First-principles data

a-InGaZnO$_{4}$ cooled at a rate of 3 × 10¹² K/s, In atom (neighbours O at 2.10, 2.12, 2.17, 2.21 and 2.41 Å; nearest metal In at 3.18 Å; 2.02 Å from the defect) at an O vacancy (charge +1; the missing O was bonded to 2 In and 1 Zn; nearest metals Zn at 1.9 Å, In at 2.0 Å, In at 2.0 Å, Ga at 3.3 Å and Zn at 3.6 Å) by r2SCAN (remark: not checked against measurements; a learned potential made the glass; this method's Ga and In couplings were 30 to 70% too small in two measured radicals; the isotropic part lacks core polarization; this form is never the stable one in HSE06) -> isotropic ¹¹⁵In hyperfine coupling 1299 MHz, principal ¹¹⁵In hyperfine value (smallest in size) 1265 MHz, principal ¹¹⁵In hyperfine value (middle in size) 1266 MHz, principal ¹¹⁵In hyperfine value (largest in size) 1366 MHz